DFT results

## diamond cubic Si [Fd-3m], interstitial Ti, charge 0, spin 1, about C3v symmetry, nucleus: Si with 4 Si at 2.33 to 2.36 Å, 4.8 Å from the atom with the most spin, mean of 3 alike
PBEsol on HSE06 geometries results
remark: the ground state is unsure; the isotropic part lacks core polarization
²⁹Si isotropic hf coupling (Axx + Ayy + Azz)/3: -12.5 MHz
b(²⁹Si) (A∥ = a + 2b): -0.59 MHz

## porous organosilicate glass (SiCOH) with a CH3:Si ratio of 2:3 (Si₂₇C₁₈O₄₅H₅₄ model), one NO molecule, bottleneck of one cell, d(center–nearest atom) = 2.66 Å in the unperturbed host, guest–host d_min = 2.71 Å for N···H
transition-state theory on r²SCAN+rVV10 results
remark: not checked against measurements; the glass is a bond-switching model; the search can miss sites where the gas takes an electron or reacts; the top is approximate, as no saddle converged; uncertain by an order of magnitude or more; a real film may be far more permeable
base-10 logarithm of the gas permeability of that cell in mol/(m·s·Pa) at 25 °C in the dilute limit: -10.6
base-10 logarithm of the gas permeability of that cell in mol/(m·s·Pa) at 200 °C in the dilute limit: -11.5
base-10 logarithm of the gas permeability of that cell in mol/(m·s·Pa) at 400 °C in the dilute limit: -11.8

## gas-phase reaction IrCp(CO)(NCMe) → IrCp(CO) + MeCN, NCMe: acetonitrile
a collision-limit estimate on ωB97M(2)//PBE0-D3(BJ) results
remark: not checked against measurements; a ground state's spin is unsure
upper limit of log10 k∞ (k∞ in s⁻¹) at 200 °C: -0.6
upper limit of log10 k∞ (k∞ in s⁻¹) at 300 °C: 2.7

## NiSi [Pnma], randomly placed W atoms on Ni sites, 6.2 per 100 lattice sites, or 12% of the Ni sites
DFT (PBEsol) results
remark: a cell changed shape, which a film might not allow
electronic density of states at the Fermi energy, N(EF): 0.34 states/(eV atom)

## hafnium zirconate [Pc], carbon at the oxygen position complexed with magnesium at the hafnium position (CO–MgHf), polar orthorhombic phase, Hf and Zr in alternate (001) planes, charge -1, at a 3-fold site of O, C1 symmetry, atom: the defect's C, with 1 O, 1 Hf, 1 Mg and 2 Zr as neighbours
r2SCAN meta-GGA results
largest wavenumber from the one-atom partial Hessian (rest of the lattice frozen): 820 cm⁻¹
Einstein wavenumber along the intermediate principal axis (all other atoms fixed): 544 cm⁻¹
Einstein wavenumber along the softest principal axis (all other atoms fixed): 431 cm⁻¹

## the reaction Co(CO)3(NO)* → Co(CO)3* + NO* on Al/Co-terminated CoAl(110) precovered with 4.4 H per nm², 0.91 nm² cell
RPBE//rev-vdW-DF2 results
remark: the program warned about an electronic state; the clean surface's value is doubtful
transition-state energy relative to that on the clean surface, both referenced to the gas phase: 0.58 eV

## corundum-type gallium sesquioxide, silicon interstitial defect (Siᵢ), [defect] = 1×10²⁰ cm⁻³, q = +4, ignoring scattering from mobile carriers
HSE06 (partly with r²SCAN force constants) + T-matrix and Boltzmann transport results
remark: the same calculation in r2SCAN missed its lab check on dopants that give free carriers; the defect's scattering is probably a little low
mean phonon-defect scattering rate τ⁻¹ at 1.5 THz from the force-constant perturbation VK alone: 16 ns⁻¹
mean phonon-defect scattering rate τ⁻¹ at 2 THz from the force-constant perturbation VK alone: 54 ns⁻¹
mean phonon-defect scattering rate τ⁻¹ at 3 THz from the force-constant perturbation VK alone: 320 ns⁻¹
mean phonon-defect scattering rate τ⁻¹ at 4 THz from the force-constant perturbation VK alone: 200 ns⁻¹
mean phonon-defect scattering rate τ⁻¹ at 6 THz from the force-constant perturbation VK alone: 200 ns⁻¹
mean phonon-defect scattering rate τ⁻¹ at 8 THz from the force-constant perturbation VK alone: 260 ns⁻¹

## alpha-aluminum(III) oxide [R-3c], aluminum self-interstitial (Alᵢ), spin magnetic moments of 0 and 1 μB in charge states -1 and -2, respectively, metastable in charge state -1
HISS results
remark: a lower electronic state was found; such values missed their lab check
vertical optical transition energy for electron ionization at q = -2: 3.43 eV
photon energy of vertical emission on hole capture at charge -2, if radiative: 6.02 eV

## amorphous phase of In-Ga-Zn-O with 3:1:1 cation stoichiometry, Ga atom (bonded to 5 O; 3.40 Å from the defect) at interstitial H (charge +1; as a hydroxyl; nearest metals Zn at 2.2 Å, In at 2.4 Å, In at 2.6 Å, Ga at 2.6 Å and In at 2.9 Å)
LAK on r²SCAN geometries results
remark: such values missed their lab check; a learned potential made the glass; the sign means little, as η is near 1
C_Q(⁷¹Ga): -9.2 MHz

## CH₃CH(CH₃)OH* → CH₃CH(CH₃)O* + H* on Rh(111) precovered with 3.0 PF₃/nm², periodic surface cell of 1.01 square nanometres
RPBE//rev-vdW-DF2 results
forward activation barrier from the adsorbed reactant: 1.05 eV
transition-state energy relative to that on the clean surface, both referenced to the gas phase: 0.11 eV

## rock salt magnesium monoxide, platinum at the magnesium position (PtMg), M_tot = 0 μ_B at q = +2, M_tot = 1 μ_B at q = +1
HSE06 + one-dimensional multiphonon theory results
remark: the carrier changes its orbital on the way; from an extrapolated curve; other routes probably dominate; such values missed their lab check badly, and real capture can be far faster
σn (direct multiphonon, 300 K, q = +2): 1.1e-17 cm²
σn (direct multiphonon, 150 K, q = +2): 1.1e-17 cm²
σn (direct multiphonon, 450 K, q = +2): 2.3e-17 cm²
electron trapping coefficient at 300 K via direct multiphonon emission, trap charge state +2 prior to capture: 2.1e-10 cm³/s
thermal activation energy of σn near 300 K, electron capture at q = +2: 0.03 eV

## V_C near the interface of SiO₂ on the polar faces of 4H-SiC, model 3, within the 4H-SiC layer, 1.2 Å from its Si-polar (0001) face adjoining SiO₂ at interface 1, site bonded to 4 Si
HSE06 hybrid DFT results
remark: one site in one model; a metastable level; the defect moves or rebonds away from this site; this method missed its lab check
trap energy ET − EV for the +1/0 transition, with respect to the a-SiO₂ valence band: 3.71 eV
trap level (+1/0) below EC of a-SiO₂: 3.76 eV

## Ru diffusion along the coincidence interface of Cu(111) with β-Si3N4(0001), matched at 9:1 surface cells, rotated by 0°, Si3N4 strained by -0.3% and -0.3%
r2SCAN meta-GGA results
remark: this method missed its lab check; an idealized interface
activation energy for migration of the Ru–vacancy pair on Cu sites along [-101]: 1.68 eV
activation energy for migration of the Ru–vacancy pair on Cu sites along [1-21]: 1.68 eV

## amorphous phase of In-Ga-Zn-O with 5:1:6 cation stoichiometry, In atom (bonded to 5 O; 2.80 Å from the defect) at an O vacancy (charge 0; the missing O was bonded to 3 In and 1 Zn; nearest metals Zn at 1.6 Å, In at 2.1 Å, In at 2.3 Å, In at 2.8 Å and In at 2.9 Å)
r2SCAN meta-GGA results
remark: such values missed their lab check, which had only other elements; a learned potential made the glass
QCC C_Q for In-115: -201 MHz
η (EFG): 0.52

## monoclinic hafnium(IV) oxide, nitrogen at the oxygen position complexed with a lithium interstitial defect (N(O)–Liᵢ), charge -1, spin 1/2, on the O site with 4 Hf at a mean 2.20 Å, about C1 symmetry, nucleus: Li with 3 O at 1.81 to 2.03 Å, 1 N at 2.04 Å and 6 Hf at 2.51 to 2.81 Å, part of the defect, 2.8 Å from the atom with the most spin
DD-PBE0 on HSE06 geometries results
remark: this charge is never the stable one
isotropic HFCC of ⁷Li: 43.3 MHz
anisotropic ⁷Li hyperfine constant b (A∥ = a + 2b): 3.37 MHz
nuclear quadrupole coupling constant of lithium-7: -0.12 MHz
net unpaired spin inside the atomic Voronoi polyhedron: 0.157 electrons

## α-cristobalite SiO2(101) with 4.9 single silanols per nm², reaction O-Mn(C5H5)* + H2 → O-MnH* + CpH (co-reactant's ligand exchange; following O-H* + MnCp2 → O-Mn(C5H5)* + CpH; the grafted Mn is bonded to one O and one OH of the surface), 1.63 nm² cell
r²SCAN+rVV10 results
remark: a second program differs on some of this step's energies; the reference surface isn't in its lowest form; the reference surface relaxed to a lower form
ZPE contribution to the overall reaction energy, with reactants and products both at infinite separation: 0.15 eV

## N_O in amorphous In-Zn oxide (In:Zn = 1:2), on the oxygen site formerly bound to zinc at 2.00 and 2.09 Å and to indium at 2.08 and 2.09 Å
HSE06 (relaxed in HSE06) results
remark: a learned potential made the glass; not checked against measurements, and a related check on crystals missed; one site in one model; may include the glass's own relaxation; a lower form of another sort isn't counted
(-/+) thermodynamic transition level above the valence band edge: 1.97 eV

## AlN(0001) with a 3:4 ratio of adsorbed F to top-layer Al, Si atom (bonded to 3 C and N) of intact adsorbed SiMe3(NMe2), surface coverage 1.00 nm⁻²
r²SCAN ΔSCF on r²SCAN+rVV10 geometries results
remark: not checked against measurements; the slab has an unscreened polarization field; a bond of the surface opens
Si 2p3/2 CLS (reference: Si bonded to N and 3 C in SiMe3(NMe2) vapor): 0.98 eV
Si 2p3/2 initial-state CLS relative to the Si bonded to N and 3 C in the free SiMe3(NMe2) molecule: 2.10 eV
silicon 2p3/2 shift, final-state (screening) part, relative to Si bonded to N and 3 C in gaseous dimethylaminotrimethylsilane: -1.12 eV

## the reaction Ir(chd)* + O* → Ir* + cyclo[CH(O)CHCH2CH2CHCH]* on Ir(100), chd: 1,3-cyclohexadiene
r²SCAN+rVV10//rev-vdW-DF2 results
remark: this method puts whole depositions too far uphill
ΔE_rxn (species adsorbed separately): 0.28 eV

## hafnon (hafnium(IV) silicate), silicon-on-hafnium antisite defect complexed with a hydrogen interstitial defect (Si(Hf)–Hᵢ), charge +1, atom: O with 1 H at 1.00 Å, 1 Si at 1.66 Å and 1 Hf at 2.38 Å, 1.0 Å from the defect
HSE06 ΔSCF on r²SCAN geometries results
remark: such values missed their lab check
O 1s core-electron binding energy shift (ΔCEBE) relative to the pristine lattice: 1.73 eV

## hydrogen diffusion from below toward the Ru(10-11) surface, surface coverage of 15.1 H atoms per nm², 10 per supercell, most weakly adsorbed atom going from its most favorable site no deeper than 2.15 Å to its most favorable surface site, the rest left on the surface
r²SCAN+rVV10 on rescaled rev-vdW-DF2 geometries results
remark: not checked against measurements; the saddle leads to a state with another adatom moved
effective barrier for the overall process, ZPE not included: 0.46 eV

## rutile titanium(IV) oxide, osmium at the titanium position (OsTi), M_tot = 2 μ_B at q = 0, M_tot = 1 μ_B at q = -1
HSE06 hybrid DFT results
remark: depends on the cell's size
generalised configuration coordinate offset ΔQ between the 0 and -1 charge states: 2.55 amu^½ Å
peak atomic displacement for the 0/-1 charge-state pair: 0.12 Å

## amorphous phase of In-Ga-Zn-O with 2:1:2 cation stoichiometry, O atom (bonded to 2 In, 1 Ga and 1 Zn; 3.90 Å from the defect) at an O vacancy holding two H (charge +2; as one H on metal and a hydroxyl; the missing O was bonded to 2 In and 1 Zn; nearest metals In at 1.8 Å, Zn at 2.5 Å, Zn at 2.7 Å, In at 2.8 Å and Zn at 3.2 Å)
r2SCAN meta-GGA results
remark: such values missed their lab check; a learned potential made the glass; the structure isn't a minimum in HSE06; includes a lasting rearrangement of the glass
¹⁷O quadrupole coupling constant (C_Q): -1.50 MHz
η (EFG): 0.16

## CF2 adsorbed on fluorinated wurtzite ZnO(0001), with 5.6 bridging F per nm², coverage 0.92 per nm², intact
r²SCAN+rVV10 results
remark: the slab has an unscreened polarization field; a bond of the surface opens
min. d(F–Zn), adsorbate F to surface Zn: 2.11 Å
min. d(C–Zn), adsorbate C to surface Zn: 1.95 Å
min. d(C–O), adsorbate C to surface O: 1.35 Å
largest adsorption-induced change in C-F bond length: 0.145 Å

## the gas-phase dissociative ionization e⁻ + YCp2Br → YCpBr + Cp⁺ + 2 e⁻
PBE0-D3(BJ)//ωB97X-D3(BJ) results
remark: not checked against measurements
thermochemical threshold at 0 K: 12.71 eV

## I elimination from adsorbed cyclo[CH(SiI₂)CHCHCHCH] to adsorbed cyclo[CH(SiI)CHCHCHCH] plus adsorbed I on the Si-terminated Mo₅Si₃(110) surface
harmonic transition-state theory on r²SCAN+rVV10//rev-vdW-DF2 results
remark: the same calculation in rev-vdW-DF2 missed its lab check on barriers; a bond is so stretched that an adsorbate may be little more than its pieces; only an estimate, as no saddle converged
log10 of the site-normalized backward rate constant in s⁻¹ at unit coverages, 300 °C: 2.9

## a single W adatom on Al(111) with Si in a quarter of its top layer
r²SCAN+rVV10 results
remark: this method missed its lab check on metal adatoms; the added element's arrangement is assumed; one such structure, met by chance
adsorption energy referenced to the free atom, for the incorporated or reconstructed state: -7.776 eV

## first intermediate in the aqueous cleavage of the Si-Si bond of SiH(OH)-SiH2 in the ring SiH(OH)(SiH2)5 (a cluster model of amorphous silicon) by F⁻, 3 further explicit waters, etchant at 1 mol/L, associative path; at this point: adduct
B3LYP-D4/C-PCM results
Si–Si distance to the leaving group: 2.361 Å
Si–F distance to the incoming group: 1.922 Å
entering group–reaction centre–leaving group bond angle: 87 degrees

## SnO₂ (P42/mnm) doped on the O site at an atomic ratio I/(I+O) of 2.08% (1.1×10²¹ cm⁻³), periodic array of neutral dopants, undoped r2SCAN lattice, site symmetry m, no SOC
HSE06 on r²SCAN geometries results
remark: not checked against measurements; another form is close in energy, and other methods may prefer it; the Fermi level is uncertain
Fermi level position with respect to the conduction band edge (EF − Ec): 1.359 eV

## SiH2Cl2 adsorbed on Ru/Si-terminated CsCl-type RuSi(110) precovered with 16.5 Ru per nm², periodic surface cell of 0.97 square nanometres
rev-vdW-DF2 results
remark: this method missed its lab check on clean surfaces; the program warned about an electronic state; an adsorbed state may be short-lived; it may split as it lands; it binds differently on the clean surface
ΔΔE_ads vs. clean surface (positive = weaker binding): 0.92 eV

## Sb substituted at the Ti position in non-crystalline TiB₂, unweighted average over sites
r2SCAN meta-GGA results
remark: not checked against measurements; a learned potential made the glass; other atoms move most in some hops; some hops end in hardly any well; sites were chosen for an easy hop of the host's atom
activation barrier for a jump into an adjacent vacant Ti site: 0.97 eV

## cubic calcium difluoride, yttrium at the calcium position (YCa), M_tot = 0 μ_B at q = +1, M_tot = 1 μ_B at q = 0
DD-r²SCAN results
remark: one charge is never the lowest (negative U); from an extrapolated curve; such barriers missed their lab check, and real ones can be far lower
classical electron trapping barrier from configuration-coordinate potential energy curves, defect charge +1 before capture: 0.01 eV
Marcus electron-capture barrier, q = +1: 0.02 eV